First-principles data

| Compound | Case | Theory | Remark | Result |
|---|---|---|---|---|
| Ag-segregated Mo(110)/Ru(0001) coincidence interface | areal solute density 1/1.05 nm⁻², commensurate 15:16 surface cells, θ = 24.7°, ε(Ru) = 3%, 0.9% | DFT (PBEsol) | not checked against measurements; an idealized interface, with no sites tried inside the Ru | solute binding energy at the most stable site relative to a substitutional site in bulk Mo, negative if bound -0.63 eV |
| selenium at the Σ5 (210)[001] symmetric tilt grain boundary in bcc molybdenum | one solute per 0.89 nm² of GB, occupying the Mo site that is most compressed | r2SCAN meta-GGA | this method missed its lab check | E_seg vs. substitutional solute in bulk Mo (E_seg < 0: segregation favored) -0.66 eV |
| In segregant at the N-terminated Mo(110)/TiN(111) coincidence interface | 1 solute per 0.98 nm², 14:13 surface unit cell match, twist angle 0.8°, TiN strain 0.2% and -2.7% | DFT (PBEsol) | not checked against measurements; an idealized interface, with no sites tried inside the TiN | solute binding energy at the most stable site relative to a substitutional site in bulk Mo, negative if bound -0.40 eV |
| Pt at the Mo(110)/α-quartz SiO2(0001) coincidence interface with O-terminated SiO2 | substituting on the most compressed Mo site, one solute atom per 1.19 nm², matched at 17:6 surface cells, rotated by 4.7°, SiO2 strained by -0.9% and -4.3% | r2SCAN meta-GGA | not checked against measurements; an idealized interface, with no sites tried inside the SiO2; the partner has distorted | E_seg vs. substitutional solute in bulk Mo (E_seg < 0: segregation favored) -0.16 eV |
| Cu at the coincidence boundary between Mo (110) and hexagonal wurtzite AlN (000-1) terminated by N | 1 solute per 0.84 nm², 6:5 surface unit cell match, twist angle 19.5°, AlN strain 1.4% and -0.6% | RPBE | not checked against measurements; an idealized interface, with no sites tried inside the AlN | solute binding energy at the most stable site relative to a substitutional site in bulk Mo, negative if bound -0.86 eV |
| Cu at the coincidence interface of Mo(110) with Si-terminated 3C-SiC(111) | one solute atom per 0.84 nm², matched at 6:5 surface cells, rotated by 19.5°, SiC strained by 2.3% and 0.2% | RPBE | not checked against measurements; an idealized interface, with no sites tried inside the SiC | solute binding energy at the most stable site relative to a substitutional site in bulk Mo, negative if bound -0.45 eV |